| Compound | System | Method | Remark | Result |
|---|---|---|---|---|
| GaN (wurtzite), Sr content 25% and Si content 25% of cation sites | fully relaxed, single Ga<sub>24</sub>Sr<sub>12</sub>Si<sub>12</sub>N<sub>48</sub> SQS, single domain | r²SCAN+rVV10 | functionals disagree widely | e33 (clamped-ion) -0.65 C m⁻²; ionic contribution to the piezoelectric coefficient e33 1.01 C m⁻² |
| polar orthorhombic (Pca21) ZrO2 with La on 3.12% of the cation sites and H on 1.56% of the anion sites | stress-free, one quasi-random Zr31LaO63H cell, single domain, axis 1 the long one and 3 along the polarization as counted from fluorite | r²SCAN+rVV10 | - | e33 (clamped-ion) 0.64 C m⁻²; ionic contribution to the piezoelectric coefficient e33 -2.30 C m⁻²; clamped-ion C33 413 GPa |
| polar Pca2₁ ZrO<sub>2</sub> with cation-site fractions of 6.25% Ge and 6.25% Ce | at zero stress, single quasirandom Zr<sub>28</sub>Ge<sub>2</sub>Ce<sub>2</sub>O<sub>64</sub> supercell without domain walls, tensor axes: 1 long axis, 3 along P (P = 0 in fluorite) | r²SCAN+rVV10 | - | e33 (clamped-ion) 0.57 C m⁻²; ionic contribution to the piezoelectric coefficient e33 -3.36 C m⁻²; clamped-ion C33 430 GPa |
| polar orthorhombic (Pca21) Hf0.5Zr0.5O2 with La on 12.5% of the cation sites, Ti on 6.25% of the cation sites and compensating vacancies on 3.12% of the O sites | stress-free, one quasi-random Hf13Zr13La4Ti2O62 cell, single domain, axis 1 the long one and 3 along the polarization as counted from fluorite | r²SCAN+rVV10 | functionals disagree widely | e33 (clamped-ion) 0.45 C m⁻²; ionic contribution to the piezoelectric coefficient e33 -0.50 C m⁻² |
| Pca2₁ Hf<sub>0.75</sub>Zr<sub>0.25</sub>O<sub>2</sub> with 6.25% Ca on cation sites, compensated by vacancies on 3.12% of O sites | at zero stress, single quasirandom Hf<sub>23</sub>Zr<sub>7</sub>Ca<sub>2</sub>O<sub>62</sub> supercell without domain walls, tensor axes: 1 long axis, 3 along P (P = 0 in fluorite) | r²SCAN+rVV10 | - | e33 (clamped-ion) 0.54 C m⁻²; ionic contribution to the piezoelectric coefficient e33 -1.76 C m⁻²; clamped-ion C33 426 GPa |